Computed values

Calculations on Co5Cu (P-6m2) (-3% biaxial strain in the (0001) plane) with PBE yield a lattice constant a of 2.422 Å, a cell length c of 12.47 Å, a density of 9.393 g/cm³, an average nearest-neighbor distance of 2.422 Å, a shortest Co–neighbor distance in the first coordination shell of 2.422 Å and a first-shell Co bond distance (max.) of 2.583 Å.
Calculations on ZrS2 (P2_1/c) with PBEsol yield a lattice constant a of 6.043 Å, a lattice constant b of 6.346 Å, a cell length c of 6.299 Å, a density of 4.328 g/cm³, an average nearest-neighbor distance of 2.521 Å and an angle between the a and c axes of the conventional cell of 99.29 degrees. In the lab, ZrS2 (hexagonal, P-3m1) shows a density of 3.87 g/cm³.